Within DD-r²SCAN, Cd on In's site next to a vacancy of P in zinc-blende InP (space group F-43m) (in its lowest form at each charge) is found to have a min eig(Pij), elastic dipole tensor, q = +2, EF − E_VBM = 0 (positive for expansion) of 8.3 eV, an intermediate principal component of the defect elastic dipole in charge state +2, Fermi energy at the valence-band maximum, positive for a defect that expands the host of 11.0 eV and a P_max(q = +2, EF = E_VBM), largest eigenvalue of the elastic dipole tensor (positive = expansion) of 11.0 eV. Within HSE06, a W dopant on a Hf site adjacent to a Sn dopant on a Hf site in monoclinic HfO2 (charge -1, spin 1/2, about C1 symmetry, nucleus: O with 3 Hf at 2.09 to 2.20 Å and 1 Sn at 2.39 Å, 4.11 Å from the atom with the most spin) (remark: this charge is never the stable one; may be spin-contaminated) is found to have a PAW-sphere p spin population of the atom of -0.026 electrons. The reaction Si-CH3 + H2S → Si-SH + CH4 of one molecule with one Si-CH3 bond in methylated silica glass (SiCOH) with three Si atoms per methyl group (simulation cell Si30C10O55H30) (at a typical Si–C linkage of 1.84 Å, target Si bonded to 3 O and 1 C, leaving C to 3 H and 1 Si, with Si–C–X angles of 107°, 113° and 114°) was studied in rev-vdW-DF2 on r²SCAN+rVV10 geometries (remark: barely checked against measurements; the glass is a bond-switching model; probably about 0.2 eV too low, to judge by coupled cluster on molecules), where its ΔE‡ (relative to the separated gas molecule and glass) equals 2.30 eV and its activation energy Ea from the lowest-energy pre-reaction state at the bond equals 2.73 eV. the reaction Al(EtCp)Cl* → Al(EtCp)* + Cl* on Al-terminated Ni2Al3(10-11) was studied in harmonic transition-state theory on r²SCAN+rVV10//rev-vdW-DF2 (remark: the same calculation in rev-vdW-DF2 missed its lab check on barriers), where its base-10 logarithm of the forward reaction rate constant in s⁻¹ at 200 °C equals 11.0, its base-10 logarithm of the forward reaction rate constant in s⁻¹ at 300 °C equals 11.5, its base-10 logarithm of the forward reaction rate constant in s⁻¹ at 400 °C equals 11.9 and its base-10 logarithm of the per-site reverse rate constant in s⁻¹ at 300 °C and unit coverages equals 8.5. Within r²SCAN+rVV10, monolayer α-In2Se3-type AlInSe3 whose planes run Se, Al, Se, In, Se from the bottom (optimized from a polar initial structure, lower metal tetrahedrally and upper metal octahedrally coordinated) (remark: another form is lower than the polar one) is found to have a cell parameter a of 3.913 Å. Within harmonic transition-state theory on rev-vdW-DF2, the reaction Ni(PF3)4* → Ni(PF3)3* + PF3* on Ni/Si-terminated NiSi(111) precovered with 3.9 I per nm² (1.54 nm² cell) (remark: this method missed its lab check on clean surfaces' barriers; may be too fast, as any rise to the separated fragments isn't counted) is found to have a base-10 logarithm of the forward reaction rate constant in s⁻¹ at 200 °C of 2.8, a base-10 logarithm of the forward reaction rate constant in s⁻¹ at 300 °C of 4.8, a base-10 logarithm of the forward reaction rate constant in s⁻¹ at 400 °C of 6.2 and a log10 of the unblocked reaction probability per gas-surface encounter at 300 °C (no blocking by the layer) of -8.0. Within HSE06 on r²SCAN geometries, a Ga atom (bonded to 4 O; 3.38 Å from the defect) at an O vacancy holding one H (charge +1; as H on metal; the missing O was bonded to 3 Ga; nearest metals Ga at 1.7 Å, Ga at 2.1 Å, Ga at 2.3 Å, Ga at 3.3 Å and Ga at 3.3 Å) in amorphous Ga2O3 (remark: such values missed their lab check; a learned potential made the glass) is found to have a ⁷¹Ga NMR quadrupolar coupling parameter C_Q of -12.4 MHz. Within rev-vdW-DF2, dissociation of adsorbed AlClI2 into AlClI* and I* on Al-terminated ZrAl3(110) (D0₂₃ structure) (remark: this method missed its lab check; the saddle is mainly another motion than the bond's breaking) is found to have an activation energy (Ea) relative to the adsorbed reactant state of 0.02 eV and an ETS relative to the gas-phase reactant of -2.50 eV. Within r²SCAN+rVV10//rev-vdW-DF2, CH3CH(CH3)OH* dissociation to CH3C(CH3)OH* + H* on Cl/Mo(110) with 8.0 Cl atoms/nm² (A = 1.12 nm²) (remark: the same calculation in rev-vdW-DF2 missed its lab check on clean surfaces' barriers; the layer rearranges into a higher form than its reference, and a lower one may exist; the barrier may be too low, as DFT didn't follow the whole path) is found to have an activation energy (Ea) relative to the adsorbed reactant state of 1.48 eV and an ETS relative to the gas-phase reactant of 0.99 eV. H loss from adsorbed AlH(CH3)2 to give Al(CH3)2* and H* on the Al/Sc termination of Al3Sc(111) after preadsorption of 5.2 I atoms nm⁻² (A = 1.16 nm²) was studied in rev-vdW-DF2 (remark: this method missed its lab check on clean surfaces' barriers; an adsorbed state may be short-lived), where its activation energy (Ea) relative to the adsorbed reactant state equals 0.09 eV. Within r²SCAN + one-dimensional multiphonon theory with HSE06 coupling, H in an interstitial position adjacent to a F dopant on an O site in alpha-Al2O3 (space group R-3c) (M_tot = 0 μ_B at q = +2, M_tot = 1 μ_B at q = +1, metastable state at q = +2) (remark: one charge is never the lowest (negative U); the pair isn't bound at some charges; one vibration describes it poorly; from an extrapolated curve; other routes probably dominate; such values missed their lab check badly, and real capture can be far faster) is found to have a direct NMP electron capture cross section, 300 K, charge state +2 of 6.5e-17 cm². A Ga atom (bonded to 4 O at 1.81 to 1.86 Å) in a-InGaZnO (In:Ga:Zn = 3:2:1) (defect-free, melt-quenched sample 7) was studied in r2SCAN (remark: such values missed their lab check; a learned potential made the glass; the sign means little, as η is near 1), where its ⁷¹Ga NMR quadrupolar coupling parameter C_Q equals -9.0 MHz and its electric-field-gradient (EFG) asymmetry η equals 0.95. An O atom (bonded to 4 Zn; 2.99 Å from the defect) at an O vacancy holding one H (charge +1; as H on metal; the missing O was bonded to 2 In and 2 Zn; nearest metals Zn at 2.0 Å, In at 2.1 Å, Zn at 2.1 Å, In at 2.5 Å and Zn at 2.9 Å) in a-In-Zn-O (cation ratio In:Zn = 1:2) was studied in HSE06 on r²SCAN geometries (remark: such values missed their lab check; a learned potential made the glass), where its NQCC C_Q for ¹⁷O equals 2.81 MHz. [Cd(SO4)(OH)(H2O)3]− in water (distorted trigonal bipyramidal, singlet, ligand bound by 1 sulfuryl O; ligand, in any protonation state: sulfate) was studied in B3LYP-D4/C-PCM with no outer waters, where its r(O–H) for the most positive H equals 0.971 Å, its zero-point vibrational energy equals 266.7 kJ/mol and its coordination number of the Cd center equals 5. A neutral N atom on C's site in H-covered diamond(111) (0.88 nm² cell) was studied in r²SCAN+rVV10 (remark: a carrier lies partly on the slab's underside; its k-points omit Γ, so the gap may be too wide), where its highest occupied level of the slab (with N in the top atomic layer, without that site's H, relative to vacuum) equals -3.91 eV and its lowest unoccupied level of the slab (with N in the top atomic layer, without that site's H, relative to vacuum) equals -0.72 eV. A vacancy on the Ga sublattice adjacent to an O dopant on a P site in zinc blende GaP (charge 0, spin 1, about C3v symmetry, nucleus: P with 4 Ga at 2.36 to 2.37 Å, 3.91 Å from the atom with the most spin, mean of 3 alike) was studied in HSE06, where its net unpaired spin inside the atomic Voronoi polyhedron equals 0.031 electrons, its atomic s spin population ρs (PAW sphere) equals 0.001 electrons and its PAW-sphere p spin population of the atom equals 0.019 electrons. Within r²SCAN with HSE06 band edges, an Au dopant on a Mg site in MgAl2O4 spinel (chemical potentials referenced to the elemental phases) (remark: not checked against measurements) is found to have a formation energy ΔEf with the Fermi level at the center of the bandgap of 8.57 eV and a ground-state defect charge for EF − EV = Eg/2 of -1 e. Within ωB97M-V//ωB97X-D3(BJ), the gas-phase dissociative electron attachment e⁻ + CoCp(vtms) → CoCp⁻ + SiMe3(vinyl) (vtms: vinyltrimethylsilane) (remark: not checked against measurements; a structure keeps a stray imaginary mode) is found to have a thermodynamic threshold energy at 0 K of 1.21 eV. Within r2SCAN, an O atom (bonded to 2 In and 2 Zn at 1.88 to 2.26 Å) in amorphous In-Zn oxide (In:Zn = 1:1) (defect-free, quenched sample 7) (remark: such values missed their lab check; a learned potential made the glass) is found to have a NQCC C_Q for ¹⁷O of 2.26 MHz and an electric-field-gradient (EFG) asymmetry η of 0.62. Within optB88-vdW on rev-vdW-DF2 geometries, an ordered monolayer of the thiol C6H6S (R-SH → RS* + H*, R = phenyl, H* on a surface anion) on bare tetragonal SrTiO3(001), SrO-ended (molecular coverage 4.95 nm⁻², 3 per periodic cell) (remark: not checked against measurements; protons moved, so the layer isn't quite the equation's product) is found to have a grafting energy per molecule from the vapour onto the ungrafted surface (favourable when negative) of -1.66 eV. C on O's site next to Ti on Zr's site in monoclinic ZrO2 (space group P21/c) (charge -1, spin 1/2, on the O site with 4 Zr at a mean 2.21 Å, about C1 symmetry, nucleus: Zr with 6 O at 2.04 to 2.30 Å and 1 C at 2.35 Å, 2.35 Å from the atom with the most spin) was studied in HSE06 (remark: hardly checked against measurements for such a metal; this charge is never the stable one; the isotropic part lacks core polarization), where its b(⁹¹Zr) (axial hf coupling, A∥ = a + 2b) equals -15.1 MHz. Within r2SCAN, Na in an interstitial position adjacent to an Al dopant on a Si site in α-quartz SiO2 (space group P3221) (charge state 0) is found to have a Si Bader charge (one atom, 4.2 Å from the defect center) of 3.25 e. Within DD-r²SCAN, a Li dopant on a Ga site adjacent to a B dopant on a Ga site in wurtzite GaN (space group P63mc) (net spin moment: 1 μB for charge -1, 0 μB for charge -2) (remark: such barriers missed their lab check, and real ones can be far lower) is found to have a ΔEb for electron capture, q = -1 (classical, from potential energy curves along the configuration coordinate) of 0.38 eV, a Marcus barrier for electron capture in charge state -1 of 0.42 eV and an activation barrier for capture of a hole at charge -2, Marcus model of 0.22 eV. the dissociation of adsorbed SiF2N(CH3)2 into adsorbed N(CH3)2 and SiF2 on the Si-terminated Mo5Si3(110) surface was studied in harmonic transition-state theory on optB88-vdW//rev-vdW-DF2 (remark: the same calculation in rev-vdW-DF2 missed its lab check on barriers), where its base-10 logarithm of the forward reaction rate constant in s⁻¹ at 200 °C equals 6.0, its base-10 logarithm of the forward reaction rate constant in s⁻¹ at 300 °C equals 7.4, its base-10 logarithm of the forward reaction rate constant in s⁻¹ at 400 °C equals 8.4 and its base-10 logarithm of the per-site reverse rate constant in s⁻¹ at 300 °C and unit coverages equals 4.4.